{"formula": "Y2CoNiC", "sg": "P4/mmm", "xc": "r2SCAN meta-GGA", "average partial charge on yttrium by Bader partitioning [e]": 1.66, "average partial charge on cobalt by Bader partitioning [e]": -0.27, "average partial charge on nickel by Bader partitioning [e]": -1.38, "average partial charge on carbon by Bader partitioning [e]": -1.67}
{"formula": "YbNiGe", "sg": "Pnma", "xc": "r2SCAN meta-GGA", "average partial charge on ytterbium by Bader partitioning [e]": 1.38, "average partial charge on nickel by Bader partitioning [e]": -0.60, "average partial charge on germanium by Bader partitioning [e]": -0.79}
{"formula": "Ba4Pd", "sg": "C2/c", "xc": "r2SCAN+rVV10", "average partial charge on barium by Bader partitioning [e]": 0.45, "average partial charge on palladium by Bader partitioning [e]": -1.81}
{"formula": "CeSeS", "sg": "Immm", "xc": "r2SCAN meta-GGA", "average partial charge on cerium by Bader partitioning [e]": 1.89, "average partial charge on selenium by Bader partitioning [e]": -0.73, "average partial charge on sulfur by Bader partitioning [e]": -1.16}
{"formula": "CsPd2Cl5", "sg": "Pnma", "xc": "r2SCAN+rVV10", "average partial charge on cesium by Bader partitioning [e]": 0.88, "average partial charge on palladium by Bader partitioning [e]": 0.66, "average partial charge on chlorine by Bader partitioning [e]": -0.44}
{"formula": "Ba5P4", "sg": "Cmce", "xc": "r2SCAN+rVV10", "average partial charge on barium by Bader partitioning [e]": 1.27, "average partial charge on phosphorus by Bader partitioning [e]": -1.59}
{"formula": "BaZnBiF", "sg": "P4/nmm", "xc": "r2SCAN+rVV10", "average partial charge on barium by Bader partitioning [e]": 1.53, "average partial charge on zinc by Bader partitioning [e]": 0.29, "average partial charge on bismuth by Bader partitioning [e]": -0.95, "average partial charge on fluorine by Bader partitioning [e]": -0.87}
{"formula": "MgAl", "sg": "P4/mmm", "xc": "r2SCAN meta-GGA", "average partial charge on magnesium by Bader partitioning [e]": 1.48, "average partial charge on aluminum by Bader partitioning [e]": -1.48}